Simulation summary

PBEsol predicts that an As-for-Ga substitution in hexagonal InGaO3 (1 in every 6 substituted) has an energy of substitution of 3.1 eV.

r²SCAN gives the (110) surface of W5As4 (space group I4/m, no. 87) (13.6 Å thick layer) a density of states N(E) averaged over approximately EF ± 0.2 eV of 0.523 states/eV per atom.

r²SCAN+rVV10 predicts that a neutral Al vacancy (next to 5 Al, 8 Fe and 1 Ta) in TaFe4Al3 (space group P4/mmm, no. 123) (32-atom simulation cell) (remark: doubtful) has a net magnetic moment of the simulation cell (spin only) of 24.07 Bohr magnetons.

In the lab, Bi2Se3 (tetradymite, R-3m) shows a band gap of 0.27 eV (298 K). r²SCAN predicts that Bi2Se3 (space group P-3m1) has a calculated energy gap of 0.9 eV.

HSE06 gives the (100) surface of SrGeOSe2 (space group P2_12_12_1, no. 19) (4.6 Å thick layer) a surface energy σ of 0.3 J m⁻².

HSE06 predicts that ordered Mg0.5Zn0.5Ge2O5 (space group C2, no. 5) has a cell volume per atom of 11 Å³/atom.

PBEsol gives BaAg2VSe4 (space group I222, no. 23) a density of states N(E) averaged over approximately EF ± 0.4 eV of 0.342 states/eV per atom, a spin polarization around the Fermi energy of 86.91 % and a largest atomic spin magnetic moment of 1.086 Bohr magnetons.

In experiments on Cu3AsS4 (Pmn21), the band gap is 1.3 eV (enargite). revPBE0 gives Cu3AsS4 (space group Pmn21) (remark: doubtful) a calculated maximum bandgap in the neighbourhood of the Fermi energy of 2.010 eV.

r²SCAN+D3(BJ) predicts that ordered Sb2SSe0.5Te1.5 (space group Cm, no. 8) has a cell volume per atom of 29 Å³/atom.

PET-OMat-S+D3(BJ) (machine-learned potential) predicts that a 2D sheet of Sn3Se2S4 (space group P-1, no. 2) (number of layers: 1) has a formation enthalpy of -0.4 eV/atom.

HSE06+D3(BJ) gives a Sb-for-Se substitution in HfSn2Se6 (space group R-3, no. 148) (1 in every 24 substituted) a calculated maximum bandgap in the neighbourhood of the Fermi energy of 0.292 eV and a calculated energy of the lowest unoccupied state relative to the highest occupied state of 0.000 eV.

r²SCAN predicts that the (100) surface of Mg2Y2Cu (space group Ibam, no. 72) (12.7 Å thick layer) has a surface energy σ of 1.2 J m⁻².

r²SCAN+D4 gives a neutral In vacancy (site 2 of 3) in In2GaN3 (space group P-4m2, no. 115) (48-atom simulation cell) a calculated energy of the lowest unoccupied state relative to the highest occupied state of 0.147 eV.

PBEsol gives the (10-10) surface of PdNi3 (space group R-3m, no. 166) (4.4 Å thick layer) a work function φ of 5.0 eV.

PBEsol gives the (10-10) surface of Nb6FeAs2 (space group P-62m, no. 189) (6.1 Å thick layer) a density of states N(E) averaged over approximately EF ± 0.2 eV of 0.936 states/eV per atom.

r²SCAN+D3(BJ) predicts that V substituting for Sn (site 2 of 2) in Sn4GeSe10 (space group P-3m1) (1 in 12) has a lattice parameter along the a axis of 3.771 Å, a c lattice constant of 30.80 Å, a ⟨d⟩ from the doped site to its 6 NNs of 2.517 Å and a lattice volume change on a per-atom basis of -1.211 %.

HSE06 predicts that a Cl-for-C substitution in Ni6In2C (space group P4/mmm, no. 123) (1 in every 4 substituted) has an energy of substitution of 1.3 eV.

PET-OMat-S (machine-learned potential) gives a Pb-for-Al substitution (site 1 of 2) in MnAl3 (space group I4/mmm, no. 139) (1 in every 27 substituted) an energy of substitution of 2.7 eV.

MEAM (force field) predicts that the (100) surface of Pd7Ni5 (space group C2/m, no. 12) (10.9 Å thick layer) has a surface energy σ of 1.7 J m⁻².

r²SCAN gives a P-for-As substitution in ordered Ga0.5Al0.5As0.25Sb0.75 (space group C2, no. 5) (1 in every 4 substituted) a lattice parameter along the a axis of 13.43 Å, a cell length b of 6.027 Å, a c lattice constant of 6.027 Å, a ⟨d⟩ from the doped site to its 4 NNs of 2.418 Å and a lattice volume change on a per-atom basis of -0.718 %.

r²SCAN predicts that the (010) surface of TaNbMoP3 (space group Amm2, no. 38) (9.8 Å thick layer) has a calculated energy gap of 0.0 eV.

LDA gives A15 Ti3Pt a density of states N(E) averaged over approximately EF ± 0.4 eV of 1.276 states/eV per atom.

HSE06 predicts that the (11-20) surface of Sc4Pd2AuIn (space group R-3m, no. 166) (11.8 Å thick layer) has a calculated energy gap of 0.0 eV.

PBEsol predicts that Na2Li2NpO5 (space group Cm) has a largest atomic spin magnetic moment of 0.903 Bohr magnetons.